At the LAK level, Ag<sub>3</sub>Ta (Pm-3m) (uniaxially strained by -1.5% along [111]) shows a DOS within ~0.2 eV of E<sub>F</sub> of 1.623 states/eV per atom.
At the LDA level, GaCaLi (P-6m2) shows a DOS within ~0.2 eV of E<sub>F</sub> of 0.837 states/eV per atom.